Compound & Symmetry & Theory & Maximum local spin moment [μB] \\
\hline
B2Ba3O12V3 & P-62m & PBE+U & 1.050 \\